DFT (r2SCAN) predicts that CaO$_{6}$P$_{2}$Rb$_{2}$ in R$\bar{3}$m has a formation energy from the elements of -2.65 eV per atom. DFT (r2SCAN) gives IrNi$_{2}$Ta in P4/mmm a formation energy from the elements of -0.47 eV per atom. DFT (r2SCAN) gives Ba$_{2}$SrZn$_{6}$ in P6/mmm a formation energy from the elements of -0.21 eV per atom. DFT (r2SCAN) gives Au2CuSn in R3m a formation energy from the elements of 0.00 eV per atom. DFT (r2SCAN) predicts that CoCuTi$_{2}$ in Fm$\bar{3}$m has a formation energy from the elements of -0.21 eV per atom. r²SCAN+rVV10 predicts that Tl3UNp3S8 in R-3m has a formation energy from the elements of -1.53 eV per atom. DFT (r2SCAN) gives NpO$_{6}$PaTl$_{2}$ in I4/mmm a formation energy from the elements of -2.75 eV per atom. r²SCAN+rVV10 gives C$_{12}$H$_{26}$N$_{8}$O$_{10}$Pt in P$\bar{1}$ a formation energy from the elements of -0.39 eV per atom. DFT (r2SCAN) predicts that Li4RhH6 in R-3c has a formation energy from the elements of -0.44 eV per atom. DFT (r2SCAN) predicts that Sr3Ir3Zn in Cmcm has a formation energy from the elements of -0.37 eV per atom. DFT (r2SCAN) gives Ge$_{9}$La$_{15}$O in P6$_{3}$mc a formation energy from the elements of -1.03 eV per atom. r²SCAN+rVV10 gives S$_{12}$Sn$_{5}$Tl$_{4}$ in P$\bar{1}$ a formation energy from the elements of -0.51 eV per atom. DFT (r2SCAN) gives Nb$_{2}$V$_{2}$W in Cmcm a formation energy from the elements of 0.00 eV per atom. DFT (r2SCAN) gives ordered NbW$_{0.8}$Mo$_{0.2}$ in P4/mmm a formation energy from the elements of -0.05 eV per atom. DFT (r2SCAN) gives Al$_{2}$NiPt in Fm$\bar{3}$m a formation energy from the elements of -0.85 eV per atom. DFT (r2SCAN) gives GdLaO$_{8}$P$_{2}$ in I$\bar{4}$m2 a formation energy from the elements of -3.24 eV per atom. DFT (r2SCAN) gives Fe$_{5}$MnV$_{6}$ in Immm a formation energy from the elements of -0.09 eV per atom. DFT (r2SCAN) predicts that IrNiRhSc in Pmmm has a formation energy from the elements of -0.56 eV per atom. r²SCAN+U+rVV10 predicts that Br$_{8}$Cu$_{2}$KMo in P$\bar{1}$ has a formation energy from the elements of -0.80 eV per atom. DFT (r2SCAN) predicts that Ba$_{3}$Ga$_{9}$Ni$_{2}$ in Immm has a formation energy from the elements of -0.41 eV per atom. r²SCAN+rVV10 predicts that AsAuCa$_{2}$ in Amm2 has a formation energy from the elements of -1.08 eV per atom. DFT (r2SCAN) predicts that Fe$_{3}$V$_{5}$ in P4/mmm has a formation energy from the elements of -0.08 eV per atom. DFT (r2SCAN) predicts that CaGe$_{4}$LaNi$_{2}$ in Amm2 has a formation energy from the elements of -0.68 eV per atom. DFT (r2SCAN) gives HfTaCo2 in Cmcm a formation energy from the elements of -0.28 eV per atom.